Q: What does r2SCAN give for the (100) facet of L12 MnPt₃ (Pm-3m) (terminated by MnPt over 2 Pt and, on the other side, terminated by 2 Pt over MnPt)?
A: The mean surface energy is 2.15 J/m² and the mean tensile surface stress averaged over directions is 2.3 N/m.

Task: estimate the r2SCAN result for the (100) facet of La₃InC (Pm-3m) (terminated by LaIn over La₂C and, on the other side, terminated by La₂C over LaIn).
Answer: mean surface energy 0.76 J/m² and mean tensile surface stress averaged over directions 1.2 N/m

Task: estimate the r2SCAN result for the (112) facet of Ca₂AuGa₇ (P4mm) (terminated by 2 Ga over Ca₂Ga₄ and, on the other side, terminated by AuGa over Ca₂Ga₄).
Answer: mean surface energy 0.77 J/m² and mean tensile surface stress averaged over directions 1.7 N/m

Task: estimate the r2SCAN result for the (111) surface of CaPd4Ag (F-43m) (ending in Ag over Pd and, on the other side, ending in 3 Pd over Ca).
Answer: mean surface energy 1.32 J/m² and mean tensile surface stress averaged over directions 0.7 N/m

Task: estimate the r2SCAN result for the (20-21) surface of ZrRu6P4 (P-6m2) (ending in P over Ru and, on the other side, ending in P over 2 P).
Answer: mean surface energy 2.03 J/m² and mean tensile surface stress averaged over directions 2.7 N/m

Q: What does r2SCAN give for the (111) facet of CoIrP (F-43m) (terminated by Ir over P and, on the other side, terminated by Co over P)?
A: The mean surface energy is 2.03 J/m² and the mean tensile surface stress averaged over directions is 2.0 N/m.

Task: estimate the r2SCAN result for the (10-10) facet of Ba₅Al₅Si (P-6m2) (terminated by 2 Ba over 2 Al and, on the other side, terminated by Al over Ba₂Si).
Answer: mean surface energy 0.62 J/m² and mean tensile surface stress averaged over directions 0.4 N/m

Q: What does r2SCAN give for the (100) facet of MnB₄ (Pnnm) (terminated by B over B and B and, on the other side, terminated by Mn over B)?
A: The mean surface energy is 3.18 J/m² and the mean tensile surface stress averaged over directions is 0.9 N/m.

Q: What does r2SCAN give for the (100) facet of ScRhAu₂ (P4/mmm) (terminated by ScAu over RhAu and, on the other side, terminated by RhAu over ScAu)?
A: The mean surface energy is 1.74 J/m² and the mean tensile surface stress averaged over directions is 2.2 N/m.

Q: What does r2SCAN give for the (100) surface of La2NiGa12 (P4/nbm) (ending in 4 Ga over 2 Ga and, on the other side, ending in 2 Ga over La2NiGa4)?
A: The mean surface energy is 1.04 J/m² and the mean tensile surface stress averaged over directions is 1.0 N/m.

Q: What does r2SCAN give for the (111) facet of cubic SrMoO₃ (terminated by half a plane of Mo over SrO₃)?
A: The mean surface energy is 1.81 J/m² and the mean tensile surface stress averaged over directions is -0.3 N/m.

Q: What does r2SCAN+U give for the (001) facet of Sr₆Co₅O₁₅ (C2) (terminated by 2 O over Sr and, on the other side, terminated by O over SrCo)?
A: The mean surface energy is 1.03 J/m², the empty surface states below conduction bottom is 0.38 eV and the mean tensile surface stress averaged over directions is 0.9 N/m.